Computed values

Ba2CrOsO6 (barium chromium osmium oxide) [P63mc] by r2SCAN+U => density 7.53 g cm⁻³
KNbCl6 (potassium niobium chloride) [P-4n2] by r2SCAN+rVV10 => volume per atom 28.6 Å³ per atom